First-principles data

surface reaction O2(ads) → 2 O(ads) on Ir(111) with 1.2 preadsorbed EtCp ligands per nm², simulation cell of 1.61 nm² in the surface plane by r²SCAN+rVV10//rev-vdW-DF2 (remark: the same calculation in rev-vdW-DF2 missed its lab check on clean surfaces' barriers; the clean surface's cell may differ in width) => ΔE_TS relative to the clean surface (gas-phase reference for both) 0.00 eV